Calculated properties

* Y3Ru2Zn(110) [#123], thickness t = 9.6 Å: DFT-LDA (remark: doubtful: it includes the strain energy of another functional's geometry) surface energy γ 1.55 J/m2
* ZnInGa [C2/m], (001) surface, 17.9 Å film: rev-vdW-DF2 (remark: doubtful: it includes the strain energy of another functional's geometry) surface energy γ 0.80 J/m2